First-principles data

Crystal	Space group	System	Theory	Remark	Result
Pd4Ag5 (001)	I4/mmm, tetragonal	4.0-Å-thick slab	SOGGA	-	workfunction 4.74 eV
Ti2Ta5Nb	I4/mmm, tetragonal	neutral tantalum vacancy (V_Ta) (next to 8 Ta), 32-atom supercell	HSE06	-	mean density of states in a window of roughly ±0.4 eV centred on EF 1.133 states/eV per atom
K2GeSe3	P-1	Rb substituting for K (site 1 of 2), 1 in 12	r2SCAN	-	cell parameter a 6.924 Å; unit-cell parameter b 7.489 Å; c-axis length 8.639 Å; mean distance between the dopant and its 6 nearest neighbours 3.467 Å; volumetric strain based on volume per atom 0.775 %
CaAuAs (11-20)	P-6m2, hexagonal	15.2-Å-thick slab	PBEsol	-	workfunction 3.91 eV
UB2O6	C2, monoclinic	2D sheet, number of layers: 3	LDA+U+SOC	-	ionization energy 8.32 eV
Ga4Al3As7	C2	neutral Ga vacancy (site 1 of 2), 56-atom cell, from the pure elements	PET-OMat-S+D3(BJ) (machine-learned potential)	-	formation energy E_f 3.10 eV
TaWMoP3	R3, rhombohedral	neutral tungsten interstitial (W_i), 24-atom cell, μi = μi(pure element)	SG4	doubtful: it includes the strain energy of another functional's geometry	formation energy E_f 7.59 eV
Y2TaPd9	P4/mmm, tetragonal	neutral palladium vacancy (V_Pd) (site 4 of 4), 24-atom cell, μi = μi(pure element)	r2SCAN	-	formation energy E_f 2.21 eV
IrGe4 (001)	Ccce, orthorhombic	8.5-Å-thick slab	PBEsol	-	mean density of states in a window of roughly ±0.2 eV centred on EF 0.507 states/eV per atom
Ba3In2O5Se	P4/mmm, tetragonal	bismuth replacing selenium (Bi_Se), 1 out of 4	HSE06	doubtful: it includes the strain energy of another functional's geometry	energy of substitution 3.30 eV
TlSO2F	P2_1/m, monoclinic	-	SevenNet-0 (machine-learned potential)	-	Hill-averaged shear modulus GH 6.11 GPa; Young's modulus E in the Hill approximation 16.43 GPa; highest Γ-point phonon frequency of the simulation cell 1061 cm⁻¹; VRH Poisson's ratio 0.344; polycrystalline longitudinal elastic wave velocity vl 2.346 km s⁻¹; polycrystalline shear wave velocity 1.145 km s⁻¹
VMnGaC	P-3m1, trigonal	neutral nitrogen interstitial (N_i), 32-atom supercell	HSE06	doubtful	total spin moment ms of the cell 23.66 μ_B
Hf3Ru4Fe	P4/mmm, tetragonal	neutral hafnium antisite on the ruthenium site (Hf_Ru) (9-fold site), 32-atom supercell	PBEsol	-	mean density of states in a window of roughly ±0.4 eV centred on EF 0.497 states/eV per atom; electron spin polarization in an energy window around EF -12.15 %; total spin moment ms of the cell 13.77 μ_B; largest local magnetic moment (spin contribution) 2.851 μ_B
CdZn7S8	Pm, monoclinic	arsenic replacing sulfur (As_S) (site 6 of 8), 1 out of 16	WC	doubtful	total spin moment ms of the cell 0.329 μ_B; largest local magnetic moment (spin contribution) 0.071 μ_B
Ti5TaAl2C4	P-3m1, trigonal	neutral titanium vacancy (V_Ti) (site 1 of 3), 48-atom cell, μi = μi(pure element)	HSE06	doubtful: it includes the strain energy of another functional's geometry	formation energy E_f 5.37 eV
HfAs	R3m	Ta substituting for Hf (site 2 of 2), 1 in 14	optB86b-vdW	-	mean density of states in a window of roughly ±0.4 eV centred on EF 0.385 states/eV per atom
Ni2AgIn	P-3m1, trigonal	magnesium replacing indium (Mg_In) (6-fold site), 1 out of 9	r2SCAN+rVV10	-	energy of substitution 0.50 eV
SnGe2 (001)	I4_1/amd, tetragonal	18.0 Å thick hydrogen-passivated film	HSE06	doubtful: it includes the strain energy of another functional's geometry	surface energy referenced to the bulk and molecular H2 0.459 J/m^2
tetradymite-type Bi2Te2Se	R-3m, rhombohedral	cadmium replacing bismuth (Cd_Bi), 1 out of 14	PET-OMat-S+D3(BJ) (machine-learned potential)	-	energy of substitution 0.16 eV
Mn4N3	I4/mmm, tetragonal	-	HISS	-	largest local magnetic moment (spin contribution) 3.872 μ_B
TaMo6 (10-11)	R-3m, rhombohedral	7.6-Å-thick slab	LDA	-	mean density of states in a window of roughly ±0.2 eV centred on EF 0.949 states/eV per atom
RbLi2F3	Immm	-	PBEsol	doubtful	mh* (harmonic average over directions) 2.205 mₑ
Hf6GaBi2	P-62m, hexagonal	neutral hafnium vacancy (V_Hf) (11-fold site), 27-atom cell, μi = μi(pure element)	r2SCAN	-	formation energy E_f 1.90 eV
AgSnCrSe3 (010)	Cmcm, orthorhombic	14.4-Å-thick slab	PBEsol+DMFT	-	largest persistent d-electron local moment in the paramagnet 3.339 μ_B; instantaneous d-shell moment (maximum over sites) 3.542 μ_B
Cu2SnS2Se	Cmc2_1, orthorhombic	-	LDA	doubtful: it includes the strain energy of another functional's geometry	E_f -0.36 eV per atom
NbMoS3Se	-	2D sheet	r2SCAN+SOC	doubtful	workfunction 5.97 eV
MgLa2Ir3Ge4	C222, orthorhombic	gallium replacing germanium (Ga_Ge) (site 1 of 3), 1 out of 12	PBEsol	-	mean density of states in a window of roughly ±0.4 eV centred on EF 0.595 states/eV per atom
SnSiO4	I4_1md, tetragonal	-	PBEsol	-	volume per atom 10.0 Å³/atom
monoclinic TaTe2	C2/m, monoclinic	-	optB88-vdW	-	mean density of states in a window of roughly ±0.4 eV centred on EF 0.397 states/eV per atom
Mg12AuIn3	P4/mmm, tetragonal	neutral magnesium vacancy (V_Mg) (site 2 of 5), 32-atom cell, μi = μi(pure element)	r2SCAN	-	formation energy E_f 0.74 eV
SrCu2In5 (001)	C2/m, monoclinic	12.1-Å-thick slab	PET-MAD-S 1.6 (machine-learned potential)	-	specific surface energy 0.74 J/m^2
IrPd2Zn5	I4/mmm, tetragonal	-	PBEsol	without LO-TO splitting	highest-frequency Γ mode without LO–TO splitting 232 cm⁻¹